Formula; Case; Theory; Remark; Result
amorphous In-Ga oxide (In:Ga = 3:1); "In atom (neighbours O at 2.13, 2.16, 2.17, 2.19 and 2.34 Å; H at 1.89 Å; nearest metal Ga at 3.24 Å; 1.89 Å from the defect) at interstitial H (charge -1; as H on metal; nearest metals In at 1.9 Å, In at 2.0 Å, Ga at 2.8 Å, Ga at 3.2 Å and In at 3.4 Å)"; LAK on r2SCAN geometries; "such values missed their lab check, which had only other elements; a learned potential made the glass; usually not the lowest form at this charge"; "indium-115 quadrupolar coupling C_Q 159 MHz; asymmetry parameter of the nuclear quadrupole interaction 0.47"
the reaction SiH3SiH2* → SiH3* + SiH2* on Ru/Si-terminated CsCl-type RuSi(110); -; r2SCAN+rVV10//rev-vdW-DF2; "the same calculation in rev-vdW-DF2 missed its lab check; a bond is so stretched that an adsorbate may be little more than its pieces"; transition-state energy relative to the adsorbed reactant 0.99 eV